r2SCAN gives Mo5Ir4Rh (P4/mmm) a volume of 15 Å³ per atom.
SevenNet-0 (machine-learned potential) predicts that Cu2Pt2NiAl5 (Amm2) has a volume of 14 Å³ per atom.